DFT results

According to hybrid DFT (HSE06), monoclinic KRb₂Tl₃I₆ (C2/m) has a RbTlI₂–KTlI₂ mixing energy (R-3m endmembers as reference) of 0.799 meV per atom.